Calculated properties

Compound, Symmetry, Method, Volume [Å³/atom]
CoNiSi2, Pmn21, MACE-MPA-0 (machine-learned potential), 12